DFT results

When Cu1 Pt6 Sn1 (Fm-3m, no. 225) is calculated with r²SCAN, the occupation n_5d per Pt atom is 9.0, the band center ε_5d − EF of occupied Pt states is -3.31 eV, the occupation n_3d per Cu atom is 9.8, the band center ε_3d − EF of occupied Cu states is -1.84 eV, the occupation n_5s per Sn atom is 1.4 and the band center ε_5s − EF of occupied Sn states is -8.03 eV. When Bi2CuIrO6 (P-1) is calculated with r²SCAN+U, the occupation n_5d per Ir atom is 6.7, the band center ε_5d − EF of occupied Ir states is -3.55 eV, the occupation n_2p per O atom is 5.0 and the band center ε_2p − EF of occupied O states is -4.27 eV. We ran r²SCAN on Pd5SnSi (P4/mmm) and found that its occupation n_4d per Pd atom is 9.3, its band center ε_4d − EF of occupied Pd states is -3.25 eV, its occupation n_5s per Sn atom is 1.4, its band center ε_5s − EF of occupied Sn states is -7.86 eV, its occupation n_5p per Sn atom is 2.5 and its band center ε_5p − EF of occupied Sn states is -4.25 eV. We ran r²SCAN on Ge1 Ni1 Rh1 (Pnma, no. 62) and found that its occupation n_3d per Ni atom is 8.9, its band center ε_3d − EF of occupied Ni states is -1.89 eV, its occupation n_4d per Rh atom is 8.4, its band center ε_4d − EF of occupied Rh states is -2.58 eV, its occupation n_4s per Ge atom is 1.4 and its band center ε_4s − EF of occupied Ge states is -9.89 eV. We ran r²SCAN on Ge2 Mn1 Rh1 Sr1 (I-4m2, no. 119) and found that its occupation n_4p per Ge atom is 3.3 and its band center ε_4p − EF of occupied Ge states is -2.97 eV. When Co3 In2 Nb1 (P4/mmm, no. 123) is calculated with r²SCAN, the occupation n_5p per In atom is 2.4 and the band center ε_5p − EF of occupied In states is -3.93 eV. When Bi1 In1 O6 Sr2 (P21/c, no. 14) is calculated with r²SCAN, the occupation n_5p per In atom is 0.7, the centre of gravity of the occupied In 5p states with respect to the top of the valence band is -2.68 eV, the occupation n_2p per O atom is 5.1 and the centre of gravity of the occupied O 2p states with respect to the top of the valence band is -1.36 eV. When NiAlAm3S7 (P63) is calculated with r²SCAN, the occupation n_3d per Ni atom is 8.5, the centre of gravity of the occupied Ni 3d states with respect to the top of the valence band is -2.57 eV, the occupation n_3p per Al atom is 1.6, the occupation n_6d per Am atom is 1.9, the occupation n_5f per Am atom is 6.4 and the centre of gravity of the occupied Am 5f states with respect to the top of the valence band is -0.82 eV. When ordered Ba0.5Sr0.5Au (P4/mmm, no. 123) is calculated with r²SCAN, the occupation n_5p per Ba atom is 6.0, the band center ε_5p − EF of occupied Ba states is -14.30 eV, the occupation n_5d per Au atom is 9.9 and the band center ε_5d − EF of occupied Au states is -4.60 eV. When Cu1 Ga6 Ni1 (Cmmm, no. 65) is calculated with r²SCAN, the occupation n_3d per Ni atom is 8.9, the band center ε_3d − EF of occupied Ni states is -2.48 eV, the occupation n_3d per Cu atom is 9.6, the band center ε_3d − EF of occupied Cu states is -4.20 eV, the occupation n_4s per Ga atom is 1.1 and the band center ε_4s − EF of occupied Ga states is -6.56 eV. We ran r²SCAN on KCu(SO4)2 (P-1) and found that its occupation n_3p per K atom is 6.0, its centre of gravity of the occupied K 3p states with respect to the top of the valence band is -10.69 eV, its occupation n_3d per Cu atom is 9.1, its centre of gravity of the occupied Cu 3d states with respect to the top of the valence band is -2.37 eV, its occupation n_3p per S atom is 1.2 and its centre of gravity of the occupied S 3p states with respect to the top of the valence band is -6.00 eV. We ran r²SCAN on Pt1 Rh5 Ti6 (Immm, no. 71) and found that its occupation n_3d per Ti atom is 2.8, its band center ε_3d − EF of occupied Ti states is -2.39 eV, its occupation n_4d per Rh atom is 8.3, its band center ε_4d − EF of occupied Rh states is -3.29 eV, its occupation n_5d per Pt atom is 8.9 and its band center ε_5d − EF of occupied Pt states is -4.40 eV.